tetragonal chromium nitride (CrN) in I4/mmm, #139, +2.25% shear, axes [110] and [001]
functional: DFT (r2SCAN)
calculated band gap: 0.00 eV